[PBEsol on HSE06 geometries] silicon, Re_i, charge 0, spin 1/2, about D2 symmetry, nucleus: Si with 4 Si at 2.35 to 2.36 Å, 4.5 Å from the atom with the most spin, mean of 4 alike, the lower in isotropic coupling's size of 2 such (remark: not a gapped ground state in this method; sensitive to the k-mesh; the isotropic part lacks core polarization): Si-29 contact hyperfine constant = -8.86 MHz, b(²⁹Si) (A∥ = a + 2b) = -0.29 MHz